PBEsol gives Pb$_{2}$SSe (#129) (+0.75% biaxial strain in the (001) plane) (remark: doubtful: the gap is so narrow that the bands may be inverted) a hole mass (harmonic mean over directions) of 0.105 m_e.
rev-vdW-DF2 predicts that Zn$_{5}$Ge$_{3}$O$_{8}$ (#8) (at 1 GPa) (remark: doubtful: the gap is so narrow that the bands may be inverted) has a hole mass (harmonic mean over directions) of 1.616 m_e.
r2SCAN+rVV10 gives tin bismuth niobium oxide (Sn$_{2}$BiNbO$_{6}$) (#38) a hole mass (harmonic mean over directions) of 0.760 m_e.
SCAN predicts that GeSi$_{3}$ (#8) (+2% uniaxial strain along [001]) has a hole mass (harmonic mean over directions) of 0.269 m_e.
PBE gives barium zirconium tin oxide (Ba$_{3}$ZrSn$_{2}$O$_{9}$) (#65) (-2.25% biaxial strain in the (001) plane) (remark: doubtful) a hole mass (harmonic mean over directions) of 1.100 m_e and an energy relative to the unstrained cell of 15.36 meV/atom.
WC predicts that ScInN2 (P4/mmm) (+0.75% uniaxial strain along [001]) has a hole mass (harmonic mean over directions) of 0.510 m_e.
GFN1-xTB (tight binding) predicts that MoSSe (#8) (+0.5% biaxial strain in the (100) plane) (remark: doubtful: it relaxed to a cell whose proportions differ from the given one's by over 8%) has a hole mass (harmonic mean over directions) of 1.256 m_e, an energy relative to the unstrained cell of 0.500 meV/atom and a mean in-plane stress, positive in tension of 0.835 GPa.
PBEsol predicts that GaAl$_{2}$In$_{3}$P$_{3}$As$_{3}$ (#8) has a hole mass (harmonic mean over directions) of 0.156 m_e.
r2SCAN+D3(BJ) predicts that Bi$_{2}$Sb$_{2}$S$_{3}$Te$_{3}$ (#160) (+2% biaxial strain in the (001) plane) has a hole mass (harmonic mean over directions) of 0.543 m_e.
r2SCAN gives barium sulfide (BaS$_{2}$) (#139) a hole mass (harmonic mean over directions) of 1.251 m_e.
LDA (VWN) predicts that cubic BiLi$_{3}$ (-1.5% uniaxial strain along [111]) has a hole mass (harmonic mean over directions) of 0.188 m_e.
PBEsol gives a sheet of W3S4Se2 (-1.2% biaxial strain in its plane) a hole mass (harmonic mean over directions) of 0.458 m_e, an energy relative to the unstrained cell of 4.894 meV/atom and a mean in-plane stress, positive in tension of -2.193 N/m.
PBE gives HfCdMgGeO$_{6}$ (#146) a hole mass (harmonic mean over directions) of 2.124 m_e.
mBJ gives lead bismuth niobium oxide (Pb$_{2}$BiNbO$_{6}$) (#38) (-1% biaxial strain in the (010) plane) a hole mass (harmonic mean over directions) of 0.733 m_e.
LDA gives cadmium zinc telluride (Cd$_{3}$ZnTe$_{4}$) (#8) (+1.5% biaxial strain in the (001) plane) a hole mass (harmonic mean over directions) of 0.173 m_e, an energy relative to the unstrained cell of 2.570 meV/atom and a mean in-plane stress, positive in tension of 0.847 GPa.
PBE predicts that Al$_{4}$As$_{3}$Sb (#8) (-0.5% biaxial strain in the (010) plane) has a hole mass (harmonic mean over directions) of 0.218 m_e, an energy relative to the unstrained cell of 0.541 meV/atom and a mean in-plane stress, positive in tension of -0.662 GPa.
PBE+D3(BJ) gives AsPSeTe$_{2}$ (#160) (remark: doubtful: the gap is so narrow that the bands may be inverted) a hole mass (harmonic mean over directions) of 0.151 m_e.
PBE predicts that Pb$_{4}$Mg$_{2}$S$_{5}$Se (#156) (on the lattice of Mg2Hg4S5Se) has a hole mass (harmonic mean over directions) of 0.631 m_e.
PBEsol gives TiGeSi$_{2}$N$_{4}$O$_{2}$ (#1) (remark: doubtful) a hole mass (harmonic mean over directions) of 3.129 m_e.
PBE gives indium aluminum oxide (InAl$_{3}$O$_{6}$) (#8) a hole mass (harmonic mean over directions) of 2.325 m_e.
LDA gives KGaF4 (I-4m2) a hole mass (harmonic mean over directions) of 3.373 m_e, a shear modulus (Hill average) of 13.26 GPa, a Young's modulus (Hill average) of 35.59 GPa, an elastic constant C11 of 53.36 GPa and an elastic constant C12 of 43.43 GPa.
r2SCAN predicts that barium strontium titanium oxide (BaSr$_{2}$Ti$_{3}$O$_{9}$) (#164) (+2.25% biaxial strain in the (0001) plane, other dimensions held) (remark: doubtful: the result may have an error that comes from the set-up or the analysis) has a hole mass (harmonic mean over directions) of 1.275 m_e.
PBEsol predicts that Sr2TiSnO6 (I4/m) (remark: doubtful) has a hole mass (harmonic mean over directions) of 1.780 m_e.
LDA predicts that magnesium yttrium arsenide (Mg$_{3}$Y$_{2}$As$_{4}$) (#215) (+0.75% biaxial strain in the (001) plane) has a hole mass (harmonic mean over directions) of 0.440 m_e, an energy relative to the unstrained cell of 0.874 meV/atom and a mean in-plane stress, positive in tension of 0.659 GPa.